Computed values

| Crystal | Symmetry | System | Functional | Result | experiment |
|---|---|---|---|---|---|
| α-elemental tin | Fd-3m, #227 | - | GGA-PBE | mean NN distance 2.881 angstrom; cell length a 6.653 angstrom; ⟨d⟩ from the Sn site to its 4 NNs 2.881 angstrom | a = 6.491 Å (cubic (FCC lattice)) |
| TiSiCO6 | P2, #3 | at the lattice parameters of SiGeCO6 | GGA-PBE | mean NN distance 1.489 angstrom; ⟨d⟩ from the Ti site to its 4 NNs 1.775 angstrom | - |
| tin(IV) selenide (SnSe2) | - | nanosheet | GGA-PBEsol | mean NN distance 2.710 angstrom; distance between the outermost atomic planes 3.178 angstrom; cell length a 3.803 angstrom; ⟨d⟩ from the Se site to its 3 NNs 2.710 angstrom | - |
| Mo3SnSe8 | P-6m2 | on the lattice of Mo3SnS8 | r2SCAN+rVV10 | mean NN distance 2.549 angstrom; ⟨d⟩ from the Se site to its 3 NNs 2.549 angstrom | - |
| Mg3Zn5O8 | P3m1 | +3% uniaxial strain along [1-100], other dimensions held | GGA-PBEsol | mean NN distance 1.994 angstrom; minimum first-shell distance around Zn 1.995 angstrom; d_max from Zn to its first coordination shell 2.009 angstrom | - |
| HfSnO4 | Cmmm, #65 | uniaxially strained by +2.4% along [100], zero transverse strain | GGA-PBEsol | mean NN distance 2.081 angstrom; minimum first-shell distance around O 2.077 angstrom; d_max from O to its first coordination shell 2.128 angstrom | - |
| MgNiFe4O8 | R3m, #160 | under +3.38% shear between [11-20] and [0001] | GGA-PBE | mean NN distance 1.951 angstrom; minimum first-shell distance around O 1.894 angstrom; d_max from O to its first coordination shell 2.119 angstrom | - |
| Ni3Cu3Sn2 | Pmm2, #25 | biaxially strained by +2.4% in the (001) plane, cell otherwise fixed | LDA | mean NN distance 2.569 angstrom; minimum first-shell distance around Ni 2.587 angstrom; d_max from Ni to its first coordination shell 2.729 angstrom | - |